First-principles data

Compound & System & Theory & Remark & Result \\
\hline
amorphous In-Ga-Zn oxide (In:Ga:Zn = 2:1:1) & In atom (neighbours O at 2.09, 2.12, 2.17 and 2.25 Å; H at 1.79 Å; nearest metal Ga at 2.90 Å; 1.79 Å from the defect) at an O vacancy holding one H (charge -1; as H on metal; the missing O was bonded to 1 In, 2 Ga and 1 Zn; nearest metals Ga at 1.6 Å, Ga at 1.6 Å, Zn at 2.1 Å, In at 2.1 Å and In at 3.7 Å) & HSE06 ΔSCF on r2SCAN geometries & not checked against measurements; a learned potential made the glass; it may ionize in a larger cell; metals trap two of the electrons, and in HSE06 such forms are almost never as stable as charge +1; without the cell's charged background, about 0.2 eV higher per unit of positive charge & In 3d XPS binding energy shift vs. the mean over In atoms in the defect-free film -0.07 eV \\
amorphous phase of In-Ga-Zn-O with 3:2:1 cation stoichiometry & O atom (neighbours Ga at 1.81 Å (which has 4 O), In at 2.14 Å (6 O), In at 2.21 Å (5 O); 3.12 Å from the defect) at an O vacancy (charge 0; the missing O was bonded to 1 In, 1 Ga and 2 Zn; nearest metals Ga at 1.7 Å, Zn at 2.0 Å, In at 2.4 Å, Zn at 2.5 Å and Ga at 3.2 Å) & r²SCAN & not checked against measurements; a learned potential made the glass; with the core hole its sign may differ & O 1s binding energy shift without final-state effects, relative to the O average in the defect-free film -0.15 eV; initial-state oxygen 1s core-electron binding energy minus that of the same atom without the defect -0.89 eV \\